Compound & System & Theory & Remark & Result \\
\hline
(0001) surface of β-Si3N4 with NH2 and NH coverages of 6.0 and 6.0 nm⁻² & surface N atom (bonded to H and Si, and to Hf of the adsorbate; accepting an H bond from N; 0.1 Å above the adsorbate-free surface's top heavy atom) beside the adsorbed product of the step N-H* + Hf(OtBu)4 → N-Hf(OtBu)3* + tBuOH, adsorption density 0.67 nm⁻² & HSE06 ΔSCF on r2SCAN+rVV10 geometries & its lab check passed, but had no case like this; the product may have lower forms & N 1s core ionization energy (relative to the vacuum level of the surface with no adsorbate, calibrated using one experimental peak) 400.52 eV; XPS chemical shift of N 1s from the substrate component 0.08 eV \\
silanol-terminated SiO2 (α-cristobalite, (101) face) with 4.9 single ≡Si–OH sites per nm² & N atom (in C7H11HfN; bonded to 2 C and Hf; accepting an H bond from O) of the adsorbed product of the step O-Hf(C5H5)(NMe2)2* + H → O-Hf(C5H5)(NMe2)* + HNMe2 (earlier: HfCp(NMe2)3 binds at O-H and loses NMe2 as HNMe2), adsorption density 0.61 nm⁻² & r2SCAN ΔSCF on r2SCAN+rVV10 geometries & its lab check passed, but had no case like this; the product may have lower forms & N 1s core ionization energy (relative to the vacuum level of the surface with no adsorbate, calibrated using one experimental peak) 402.94 eV \\